Relaxed structures from a DFT study of SiH3SiH2 adsorbed on Si-terminated IrSi(011) (axes b < a < c) precovered with 4.4 PF3 per nm²

They can include metastable forms and reference structures, such as a clean host or a free molecule. Learned potentials proposed many of the starting structures, and made any amorphous part.

A slab (F21H5Ir48P7Si50), relaxed in rev-vdW-DF2 with the first 48 atoms held:
131
Lattice="13.176 0 0 -5.5698 11.9409 0 0 0 25" pbc="T T F"
Si 6.923 2.416 6
Si -0.296 2.818 6
Si 2.237 5.401 6
Si 8.194 5.803 6
Si -2.449 8.386 6
Si 3.507 8.788 6
Si 6.04 11.371 6
Si -1.179 11.774 6
Ir 0.398 0.6 6.788
Ir 4.62 2.107 6.788
Ir 8.888 3.585 6.788
Ir -0.066 5.092 6.788
Ir 4.201 6.571 6.788
Ir 8.423 8.078 6.788
Ir -0.485 9.556 6.788
Ir 3.737 11.063 6.788
Ir 6.696 0.194 7.05
Ir 10.963 1.672 7.05
Ir 2.009 3.179 7.05
Ir 6.277 4.657 7.05
Ir -2.677 6.164 7.05
Ir 1.59 7.643 7.05
Ir 5.812 9.15 7.05
Ir -3.096 10.628 7.05
Si 2.703 0.961 7.837
Si 8.66 1.364 7.837
Si 11.193 3.947 7.837
Si 3.973 4.349 7.837
Si 6.506 6.932 7.837
Si -0.713 7.334 7.837
Si 1.82 9.917 7.837
Si 7.777 10.319 7.837
Si 12.434 0.724 8.916
Si 5.215 1.126 8.916
Si 7.747 3.709 8.916
Si 0.528 4.111 8.916
Si 3.061 6.694 8.916
Si 9.018 7.096 8.916
Si -1.625 9.68 8.916
Si 4.331 10.082 8.916
Ir 10.131 0.415 9.704
Ir 1.222 1.894 9.704
Ir 5.444 3.401 9.704
Ir 9.712 4.879 9.704
Ir 0.758 6.386 9.704
Ir 5.025 7.864 9.704
Ir -3.929 9.371 9.704
Ir 0.339 10.849 9.704
Ir 7.534 1.499 9.898
Ir -1.385 2.982 9.895
Ir 2.852 4.486 9.899
Ir 7.093 5.953 9.882
Ir -1.835 7.472 9.9
Ir 2.422 8.956 9.901
Ir 6.655 10.453 9.9
Ir -2.27 11.937 9.893
Si 7.351 8.2 10.749
Si 3.561 2.242 10.762
Si 9.459 2.675 10.755
Si -1.12 5.22 10.751
Si 4.769 5.674 10.787
Si 0.092 8.65 10.755
Si 2.671 11.196 10.768
Si -4.602 11.635 10.752
Si 0.057 2.131 11.846
Si 8.54 5.109 11.831
Si 1.476 5.425 11.842
Si -3.227 8.405 11.833
Si -0.843 11.108 11.839
Si 5.264 11.383 11.844
Si 6.16 2.467 11.852
Si 3.886 8.054 11.882
Ir 6.853 0.261 12.495
Ir 10.944 1.839 12.479
Ir 2.186 3.228 12.485
Ir 6.245 4.851 12.502
Ir -2.482 6.204 12.466
Ir 1.565 7.83 12.489
Ir 5.951 9.194 12.483
Ir -3.124 10.808 12.469
Ir 8.005 7.265 12.963
Ir 4.188 1.284 13.206
Ir 8.327 2.853 13.179
Ir -0.488 4.254 13.198
Ir 3.629 5.846 13.154
Ir -1.087 8.785 13.195
Ir 3.281 10.233 13.19
Ir 7.434 11.791 13.181
Si 9.098 0.619 13.326
Si 1.843 1.047 13.345
Si 4.426 3.62 13.348
Si 10.338 4.038 13.31
Si -0.252 6.581 13.33
Si 8.206 9.563 13.329
Si 0.918 10.009 13.325
Si 5.635 7.101 13.65
H 8.481 6.568 14.548
P 4.353 0.722 15.332
P 7.865 2.809 15.336
P -0.432 3.743 15.345
P 3.054 5.705 15.289
P -1.827 8.572 15.263
P 6.853 11.668 15.296
Si 7.044 6.734 15.418
P 3.276 9.756 15.353
F -3.239 9.116 15.741
H 6.864 5.314 15.796
F 2.516 4.333 15.867
F 1.97 6.652 15.936
F -2.001 7.124 15.892
F 6.248 10.319 15.866
F -2.199 11.589 15.947
F 5.684 0.166 15.974
F 11.389 0.703 15.973
F 0.449 2.586 15.966
F 6.422 3.009 15.957
F 4.106 8.594 16.034
F 1.883 9.421 16.04
F 11.382 3.358 16.06
F 8.233 1.503 16.152
F 8.646 3.815 16.27
F 4.053 1.853 16.388
F -0.05 4.885 16.359
F 4.17 5.9 16.392
F -0.958 9.175 16.427
F 3.673 10.904 16.353
F -5.166 11.811 16.36
Si 7.565 7.758 17.472
H 7.925 9.196 17.451
H 8.701 6.963 18.03
H 6.354 7.543 18.318

A slab (F21H5Ir48P7Si50), relaxed in rev-vdW-DF2 with the first 48 atoms held:
131
Lattice="13.176 0 0 -5.5698 11.9409 0 0 0 25" pbc="T T F"
Si 6.923 2.416 6
Si -0.296 2.818 6
Si 2.237 5.401 6
Si 8.194 5.803 6
Si -2.449 8.386 6
Si 3.507 8.788 6
Si 6.04 11.371 6
Si -1.179 11.774 6
Ir 0.398 0.6 6.788
Ir 4.62 2.107 6.788
Ir 8.888 3.585 6.788
Ir -0.066 5.092 6.788
Ir 4.201 6.571 6.788
Ir 8.423 8.078 6.788
Ir -0.485 9.556 6.788
Ir 3.737 11.063 6.788
Ir 6.696 0.194 7.05
Ir 10.963 1.672 7.05
Ir 2.009 3.179 7.05
Ir 6.277 4.657 7.05
Ir -2.677 6.164 7.05
Ir 1.59 7.643 7.05
Ir 5.812 9.15 7.05
Ir -3.096 10.628 7.05
Si 2.703 0.961 7.837
Si 8.66 1.364 7.837
Si 11.193 3.947 7.837
Si 3.973 4.349 7.837
Si 6.506 6.932 7.837
Si -0.713 7.334 7.837
Si 1.82 9.917 7.837
Si 7.777 10.319 7.837
Si 12.434 0.724 8.916
Si 5.215 1.126 8.916
Si 7.747 3.709 8.916
Si 0.528 4.111 8.916
Si 3.061 6.694 8.916
Si 9.018 7.096 8.916
Si -1.625 9.68 8.916
Si 4.331 10.082 8.916
Ir 10.131 0.415 9.704
Ir 1.222 1.894 9.704
Ir 5.444 3.401 9.704
Ir 9.712 4.879 9.704
Ir 0.758 6.386 9.704
Ir 5.025 7.864 9.704
Ir -3.929 9.371 9.704
Ir 0.339 10.849 9.704
Ir 7.535 1.502 9.896
Ir -1.383 2.998 9.894
Ir 2.842 4.465 9.924
Ir 7.106 5.969 9.895
Ir -1.832 7.468 9.912
Ir 2.412 8.954 9.914
Ir 6.659 10.458 9.895
Ir -2.274 11.938 9.905
Si 3.558 2.239 10.79
Si 9.448 2.694 10.752
Si -1.125 5.236 10.774
Si 4.772 5.667 10.789
Si 7.378 8.21 10.759
Si 0.099 8.64 10.8
Si 2.662 11.202 10.765
Si -4.587 11.626 10.765
Si 0.081 2.119 11.805
Si 6.168 2.481 11.841
Si 8.578 5.146 11.844
Si 1.593 5.528 11.806
Si -0.837 11.129 11.848
Si 5.246 11.394 11.835
Si 3.87 8.139 11.863
Si -3.172 8.436 11.864
Ir 10.933 1.86 12.429
Ir 6.848 0.292 12.488
Ir 6.292 4.864 12.493
Ir -2.469 6.227 12.549
Ir 6.008 9.219 12.468
Ir -3.104 10.826 12.531
Ir 2.161 3.353 12.62
Ir 1.612 7.827 12.588
Ir 7.421 11.794 13.092
Ir 4.149 1.347 13.19
Ir 8.327 2.865 13.228
Ir -0.508 4.223 13.168
Ir 8.035 7.262 13.203
Ir -1.021 8.807 13.212
Ir 3.304 10.27 13.2
Si 9.1 0.652 13.311
Ir 3.703 5.896 13.32
Si 5.698 7.062 13.337
Si 0.951 10.053 13.338
Si 4.479 3.663 13.383
Si 10.331 4.042 13.366
Si -0.213 6.556 13.396
Si 8.249 9.587 13.35
Si 1.807 1.087 13.457
H -0.739 3.353 14.6
Si 1.087 3.374 14.737
H 1.206 1.742 14.952
P 6.847 11.789 15.234
P 4.314 0.775 15.319
P 8.169 6.763 15.345
P 7.846 2.749 15.374
P -1.495 8.68 15.366
P 3.381 9.837 15.36
P 3.484 5.886 15.507
F 11.381 0.881 15.843
F 6.304 10.48 15.928
F -2.265 11.659 15.928
F 5.631 0.207 15.969
F 6.446 3.135 16.001
F 7.22 5.667 15.965
F 9.5 6.274 16.034
F 4.341 8.772 16.005
F -2.921 8.966 15.986
F 8.009 1.368 16.126
F -1.21 7.307 16.116
F 2.054 9.382 16.096
F 0.389 0.107 16.302
F 3.356 4.502 16.302
F 2.348 6.66 16.288
F 3.712 11.023 16.341
F 4.027 1.902 16.388
F 8.778 3.563 16.357
F 4.712 6.366 16.372
F 7.8 7.912 16.361
F -0.661 9.567 16.363
Si 0.752 3.638 17.069
H -0.587 3.001 17.247
H 0.671 5.077 17.435
H 1.78 2.91 17.858

A slab (F21H5Ir48P7Si50), relaxed in rev-vdW-DF2 with the first 48 atoms held:
131
Lattice="13.176 0 0 -5.5698 11.9409 0 0 0 25" pbc="T T F"
Si 6.923 2.416 6
Si -0.296 2.818 6
Si 2.237 5.401 6
Si 8.194 5.803 6
Si -2.449 8.386 6
Si 3.507 8.788 6
Si 6.04 11.371 6
Si -1.179 11.774 6
Ir 0.398 0.6 6.788
Ir 4.62 2.107 6.788
Ir 8.888 3.585 6.788
Ir -0.066 5.092 6.788
Ir 4.201 6.571 6.788
Ir 8.423 8.078 6.788
Ir -0.485 9.556 6.788
Ir 3.737 11.063 6.788
Ir 6.696 0.194 7.05
Ir 10.963 1.672 7.05
Ir 2.009 3.179 7.05
Ir 6.277 4.657 7.05
Ir -2.677 6.164 7.05
Ir 1.59 7.643 7.05
Ir 5.812 9.15 7.05
Ir -3.096 10.628 7.05
Si 2.703 0.961 7.837
Si 8.66 1.364 7.837
Si 11.193 3.947 7.837
Si 3.973 4.349 7.837
Si 6.506 6.932 7.837
Si -0.713 7.334 7.837
Si 1.82 9.917 7.837
Si 7.777 10.319 7.837
Si 12.434 0.724 8.916
Si 5.215 1.126 8.916
Si 7.747 3.709 8.916
Si 0.528 4.111 8.916
Si 3.061 6.694 8.916
Si 9.018 7.096 8.916
Si -1.625 9.68 8.916
Si 4.331 10.082 8.916
Ir 10.131 0.415 9.704
Ir 1.222 1.894 9.704
Ir 5.444 3.401 9.704
Ir 9.712 4.879 9.704
Ir 0.758 6.386 9.704
Ir 5.025 7.864 9.704
Ir -3.929 9.371 9.704
Ir 0.339 10.849 9.704
Ir 7.535 1.503 9.896
Ir -1.383 2.997 9.897
Ir 2.843 4.465 9.923
Ir 7.105 5.969 9.899
Ir -1.832 7.469 9.91
Ir 2.414 8.957 9.91
Ir 6.661 10.46 9.898
Ir -2.275 11.938 9.907
Si 3.559 2.238 10.796
Si 9.454 2.689 10.758
Si -1.127 5.236 10.773
Si 4.775 5.665 10.788
Si 7.377 8.211 10.76
Si 0.096 8.645 10.793
Si 2.662 11.204 10.766
Si -4.586 11.627 10.773
Si 0.085 2.117 11.808
Si 6.173 2.485 11.843
Si 8.578 5.146 11.844
Si 1.567 5.521 11.806
Si -0.835 11.141 11.849
Si 5.247 11.399 11.834
Si 3.87 8.142 11.856
Si -3.163 8.44 11.86
Ir 6.853 0.295 12.488
Ir 10.943 1.859 12.452
Ir 6.299 4.862 12.513
Ir -2.47 6.229 12.542
Ir 6.006 9.224 12.473
Ir -3.097 10.83 12.544
Ir 2.163 3.354 12.621
Ir 1.601 7.833 12.559
Ir 7.424 11.794 13.103
Ir 4.15 1.35 13.208
Ir 8.335 2.861 13.225
Ir -0.5 4.232 13.158
Ir 8.038 7.263 13.204
Ir -1.024 8.808 13.22
Ir 3.296 10.261 13.2
Si 9.105 0.645 13.324
Ir 3.698 5.904 13.255
Si 5.699 7.066 13.333
Si 8.255 9.582 13.327
Si 0.947 10.054 13.337
Si 4.482 3.663 13.377
Si 10.337 4.045 13.357
Si -0.22 6.566 13.402
Si 1.806 1.09 13.462
H -0.711 3.335 14.596
Si 1.085 3.371 14.751
H 1.193 1.758 14.946
P 6.845 11.663 15.243
P 4.354 0.824 15.347
P 8.167 6.768 15.35
P 7.908 2.755 15.381
P 3.355 5.884 15.424
P -1.506 8.712 15.368
P 3.358 9.811 15.358
F 10.98 0.102 15.806
F 9.085 5.623 15.939
F -0.28 11.618 15.898
F 7.382 1.418 16.033
F -1.962 7.341 16.02
F 2.367 8.749 15.976
F 7.026 10.274 15.984
F 6.932 3.74 16.128
F 1.947 6.158 16.107
F 6.842 6.38 16.122
F 4.659 9.344 16.106
F -2.567 9.651 16.057
F 3.055 0.409 16.166
F 3.696 4.541 16.218
F 0.047 0.543 16.329
F 4.793 1.967 16.341
F 9.162 2.927 16.332
F 8.593 7.913 16.343
F 2.972 10.986 16.336
F 4.205 6.813 16.364
F -0.32 8.975 16.374
Si 0.647 3.784 17.061
H -0.077 5.081 17.136
H -0.304 2.697 17.422
H 1.84 3.748 17.947

A slab (F21H5Ir48P7Si50), relaxed in rev-vdW-DF2 with the first 48 atoms held:
131
Lattice="13.176 0 0 -5.5698 11.9409 0 0 0 25" pbc="T T F"
Si 6.923 2.416 6
Si -0.296 2.818 6
Si 2.237 5.401 6
Si 8.194 5.803 6
Si -2.449 8.386 6
Si 3.507 8.788 6
Si 6.04 11.371 6
Si -1.179 11.774 6
Ir 0.398 0.6 6.788
Ir 4.62 2.107 6.788
Ir 8.888 3.585 6.788
Ir -0.066 5.092 6.788
Ir 4.201 6.571 6.788
Ir 8.423 8.078 6.788
Ir -0.485 9.556 6.788
Ir 3.737 11.063 6.788
Ir 6.696 0.194 7.05
Ir 10.963 1.672 7.05
Ir 2.009 3.179 7.05
Ir 6.277 4.657 7.05
Ir -2.677 6.164 7.05
Ir 1.59 7.643 7.05
Ir 5.812 9.15 7.05
Ir -3.096 10.628 7.05
Si 2.703 0.961 7.837
Si 8.66 1.364 7.837
Si 11.193 3.947 7.837
Si 3.973 4.349 7.837
Si 6.506 6.932 7.837
Si -0.713 7.334 7.837
Si 1.82 9.917 7.837
Si 7.777 10.319 7.837
Si 12.434 0.724 8.916
Si 5.215 1.126 8.916
Si 7.747 3.709 8.916
Si 0.528 4.111 8.916
Si 3.061 6.694 8.916
Si 9.018 7.096 8.916
Si -1.625 9.68 8.916
Si 4.331 10.082 8.916
Ir 10.131 0.415 9.704
Ir 1.222 1.894 9.704
Ir 5.444 3.401 9.704
Ir 9.712 4.879 9.704
Ir 0.758 6.386 9.704
Ir 5.025 7.864 9.704
Ir -3.929 9.371 9.704
Ir 0.339 10.849 9.704
Ir 7.533 1.503 9.897
Ir -1.386 2.988 9.886
Ir 2.836 4.451 9.947
Ir 7.102 5.969 9.897
Ir -1.833 7.47 9.905
Ir 2.415 8.955 9.914
Ir 6.655 10.453 9.894
Ir -2.272 11.937 9.897
Si -1.131 5.24 10.744
Si 3.562 2.237 10.802
Si 9.449 2.691 10.755
Si 4.764 5.666 10.797
Si 7.368 8.214 10.762
Si 0.101 8.639 10.793
Si 2.666 11.203 10.762
Si -4.592 11.628 10.752
Si 0.083 2.149 11.815
Si 6.163 2.49 11.845
Si 8.56 5.147 11.837
Si 1.597 5.502 11.828
Si -0.816 11.116 11.842
Si 5.275 11.411 11.838
Si 3.88 8.14 11.866
Si -3.189 8.439 11.855
Ir 10.937 1.859 12.442
Ir 6.86 0.291 12.491
Ir 6.282 4.873 12.501
Ir -2.514 6.247 12.534
Ir 6.019 9.241 12.489
Ir -3.092 10.831 12.5
Ir 1.614 7.832 12.581
Ir 2.116 3.334 12.779
Ir -0.558 4.266 13.01
Ir 4.188 1.355 13.167
Ir 8.318 2.862 13.216
Ir 8.03 7.28 13.208
Ir -1.023 8.828 13.197
Ir 3.319 10.27 13.194
Ir 7.445 11.82 13.162
Si 9.11 0.65 13.305
Si 1.851 1.049 13.319
Si -0.241 6.579 13.326
Si 0.97 10.046 13.341
Si 4.468 3.682 13.402
Si 10.31 4.053 13.356
Ir 3.706 5.921 13.35
Si 5.7 7.074 13.352
Si 8.251 9.606 13.366
H -0.672 3.58 14.595
Si 1.031 3.914 14.85
H 1.186 5.367 15.21
P 4.348 0.771 15.306
P 8.214 6.747 15.335
P 3.473 9.836 15.347
P 6.918 11.881 15.291
P 7.876 2.722 15.373
P -1.465 8.682 15.361
P 3.542 5.908 15.568
F 5.657 0.169 15.94
F 11.397 0.916 15.886
F 7.315 5.609 15.947
F 4.471 8.777 15.95
F -2.252 11.678 15.919
F 6.498 3.119 16.035
F 9.57 6.278 15.987
F -2.881 8.965 16.005
F 8.034 1.326 16.099
F -1.163 7.303 16.09
F 2.174 9.388 16.131
F 6.505 10.575 16.077
F 0.495 0.347 16.267
F 8.845 3.504 16.345
F 3.368 4.52 16.343
F 4.866 6.295 16.338
F 3.846 11.022 16.31
F 4.106 1.905 16.374
F 7.837 7.866 16.38
F -0.613 9.561 16.351
F 2.562 6.766 16.46
Si 0.758 3.21 17.116
H -0.613 2.682 17.354
H 1.781 2.253 17.614
H 0.898 4.511 17.834

A slab (F21H5Ir48P7Si50), relaxed in rev-vdW-DF2 with the first 48 atoms held:
131
Lattice="13.176 0 0 -5.5698 11.9409 0 0 0 25" pbc="T T F"
Si 6.923 2.416 6
Si -0.296 2.818 6
Si 2.237 5.401 6
Si 8.194 5.803 6
Si -2.449 8.386 6
Si 3.507 8.788 6
Si 6.04 11.371 6
Si -1.179 11.774 6
Ir 0.398 0.6 6.788
Ir 4.62 2.107 6.788
Ir 8.888 3.585 6.788
Ir -0.066 5.092 6.788
Ir 4.201 6.571 6.788
Ir 8.423 8.078 6.788
Ir -0.485 9.556 6.788
Ir 3.737 11.063 6.788
Ir 6.696 0.194 7.05
Ir 10.963 1.672 7.05
Ir 2.009 3.179 7.05
Ir 6.277 4.657 7.05
Ir -2.677 6.164 7.05
Ir 1.59 7.643 7.05
Ir 5.812 9.15 7.05
Ir -3.096 10.628 7.05
Si 2.703 0.961 7.837
Si 8.66 1.364 7.837
Si 11.193 3.947 7.837
Si 3.973 4.349 7.837
Si 6.506 6.932 7.837
Si -0.713 7.334 7.837
Si 1.82 9.917 7.837
Si 7.777 10.319 7.837
Si 12.434 0.724 8.916
Si 5.215 1.126 8.916
Si 7.747 3.709 8.916
Si 0.528 4.111 8.916
Si 3.061 6.694 8.916
Si 9.018 7.096 8.916
Si -1.625 9.68 8.916
Si 4.331 10.082 8.916
Ir 10.131 0.415 9.704
Ir 1.222 1.894 9.704
Ir 5.444 3.401 9.704
Ir 9.712 4.879 9.704
Ir 0.758 6.386 9.704
Ir 5.025 7.864 9.704
Ir -3.929 9.371 9.704
Ir 0.339 10.849 9.704
Ir 3.303 0.006 9.901
Ir 7.528 1.501 9.891
Ir -1.376 2.995 9.896
Ir 7.109 5.978 9.911
Ir -1.848 7.467 9.892
Ir 2.41 8.948 9.909
Ir 6.653 10.449 9.902
Ir 2.841 4.439 9.997
Si -1.174 5.272 10.669
Si 3.571 2.233 10.848
Si 9.441 2.695 10.765
Si 4.792 5.648 10.79
Si 7.356 8.219 10.78
Si 0.071 8.659 10.774
Si 2.666 11.206 10.779
Si -4.586 11.62 10.753
Si 0.121 2.101 11.827
Si 1.572 5.46 11.825
Si 3.899 8.266 11.807
Si -3.175 8.418 11.848
Si -0.786 11.128 11.83
Si 6.145 2.522 11.86
Si 8.544 5.12 11.868
Si 5.297 11.419 11.856
Ir 10.959 1.862 12.448
Ir 6.885 0.322 12.493
Ir 6.232 4.893 12.532
Ir -2.528 6.232 12.525
Ir 1.668 7.851 12.538
Ir 5.998 9.248 12.539
Ir -3.051 10.793 12.477
Ir -0.499 4.295 12.714
Ir 2.091 3.321 13.038
Ir 4.23 1.37 13.172
Ir 8.335 2.897 13.192
Ir 7.995 7.272 13.196
Ir -0.964 8.82 13.174
Ir 7.477 11.787 13.177
Si 9.13 0.678 13.319
Si 1.911 0.961 13.294
Si 8.274 9.582 13.335
Ir 3.334 10.316 13.301
Si 10.4 4.035 13.353
Si -0.258 6.551 13.372
Si 5.626 7.087 13.416
Si 0.994 10.09 13.356
Ir 3.622 5.919 13.487
Si 4.521 3.685 13.636
Si 1.966 7 14.676
H 0.474 6.309 14.863
P 1.177 3.353 15.051
P 4.532 0.717 15.296
F -0.197 2.631 15.31
H 4.725 3.719 15.348
P 8.268 6.844 15.332
P -1.422 8.688 15.337
P 7.026 11.724 15.343
P 8.086 2.76 15.39
P 3.509 9.98 15.477
Si 4.099 5.176 15.677
F -0.056 11.489 15.723
F 9.188 5.704 15.922
F 11.551 0.72 16.05
F 0.84 4.583 15.993
F -1.894 7.308 15.958
F 6.606 10.349 16.013
F 3.29 0.23 16.13
F 7.673 1.392 16.08
H 1.948 7.525 16.065
F 4.299 8.766 16.133
F -2.434 9.635 16.073
F 2 2.558 16.151
F 9.411 2.97 16.232
F 7.156 3.71 16.246
F 8.784 8.045 16.216
F 0.628 0.072 16.317
F 7.017 6.559 16.254
F -0.22 8.881 16.344
F 2.179 9.831 16.328
F 5.039 1.767 16.365
F 4.088 11.126 16.383
H 5.188 5.713 16.505
H 3.052 4.738 16.632

A slab (F21Ir48P7Si48), relaxed in rev-vdW-DF2 with the first 48 atoms held:
124
Lattice="13.176 0 0 -5.5698 11.9409 0 0 0 25" pbc="T T F"
Si 6.923 2.416 6
Si -0.296 2.818 6
Si 2.237 5.401 6
Si 8.194 5.803 6
Si -2.449 8.386 6
Si 3.507 8.788 6
Si 6.04 11.371 6
Si -1.179 11.774 6
Ir 0.398 0.6 6.788
Ir 4.62 2.107 6.788
Ir 8.888 3.585 6.788
Ir -0.066 5.092 6.788
Ir 4.201 6.571 6.788
Ir 8.423 8.078 6.788
Ir -0.485 9.556 6.788
Ir 3.737 11.063 6.788
Ir 6.696 0.194 7.05
Ir 10.963 1.672 7.05
Ir 2.009 3.179 7.05
Ir 6.277 4.657 7.05
Ir -2.677 6.164 7.05
Ir 1.59 7.643 7.05
Ir 5.812 9.15 7.05
Ir -3.096 10.628 7.05
Si 2.703 0.961 7.837
Si 8.66 1.364 7.837
Si 11.193 3.947 7.837
Si 3.973 4.349 7.837
Si 6.506 6.932 7.837
Si -0.713 7.334 7.837
Si 1.82 9.917 7.837
Si 7.777 10.319 7.837
Si 12.434 0.724 8.916
Si 5.215 1.126 8.916
Si 7.747 3.709 8.916
Si 0.528 4.111 8.916
Si 3.061 6.694 8.916
Si 9.018 7.096 8.916
Si -1.625 9.68 8.916
Si 4.331 10.082 8.916
Ir 10.131 0.415 9.704
Ir 1.222 1.894 9.704
Ir 5.444 3.401 9.704
Ir 9.712 4.879 9.704
Ir 0.758 6.386 9.704
Ir 5.025 7.864 9.704
Ir -3.929 9.371 9.704
Ir 0.339 10.849 9.704
Ir 3.297 0.001 9.901
Ir 7.533 1.506 9.9
Ir -1.377 2.996 9.898
Ir 7.118 5.965 9.907
Ir -1.839 7.476 9.914
Ir 2.416 8.959 9.911
Ir 6.653 10.451 9.897
Ir 2.843 4.458 10.024
Si -1.185 5.269 10.713
Si 4.854 5.637 10.712
Si 3.572 2.232 10.816
Si 9.457 2.69 10.774
Si 7.366 8.215 10.787
Si 0.087 8.653 10.79
Si 2.665 11.207 10.769
Si -4.594 11.627 10.766
Si 0.121 2.149 11.843
Si 1.455 5.487 11.83
Si 3.877 8.174 11.834
Si -0.806 11.122 11.847
Si 5.298 11.42 11.845
Si 6.183 2.509 11.854
Si 8.603 5.147 11.878
Si -3.21 8.438 11.877
Ir 6.891 0.29 12.501
Ir 10.971 1.859 12.477
Ir 1.586 7.858 12.538
Ir 6.003 9.252 12.509
Ir -3.095 10.829 12.498
Ir 6.347 4.853 12.589
Ir -2.525 6.263 12.594
Ir 3.689 5.876 12.744
Ir -0.506 4.327 12.799
Ir 2.112 3.352 13
Ir 4.212 1.373 13.117
Ir 8.368 2.861 13.196
Ir 8.008 7.3 13.222
Ir -1.03 8.851 13.208
Ir 3.32 10.236 13.235
Ir 7.455 11.834 13.215
Si 9.138 0.626 13.342
Si 1.878 1.017 13.346
Si 5.625 7.053 13.319
Si 4.509 3.715 13.435
Si 10.395 4.04 13.397
Si -0.247 6.605 13.357
Si 8.229 9.617 13.387
Si 0.976 10.051 13.361
P 1.543 3.859 15.059
P 12.421 0.004 15.334
P 4.459 0.833 15.281
P -1.57 8.755 15.348
P 3.521 9.493 15.307
P 8.028 2.743 15.382
P 8.041 6.815 15.38
F 1.477 5.353 15.562
F 0.207 3.336 15.714
F 11.173 0.825 15.848
F 4.697 8.546 15.78
F -0.205 11.599 15.83
F 8.966 5.71 16.021
F -2.091 7.396 15.97
F 2.354 8.648 15.954
F -2.638 9.71 16.005
F 3.155 0.476 16.107
F 7.628 1.367 16.06
F 6.693 6.388 16.093
F 6.557 10.613 16.134
F 4.976 1.962 16.25
F 2.517 3.338 16.19
F 7.027 3.672 16.163
F 0.303 0.601 16.341
F 9.302 3.009 16.279
F 8.387 7.993 16.371
F -0.411 8.983 16.391
F 3.648 10.574 16.445
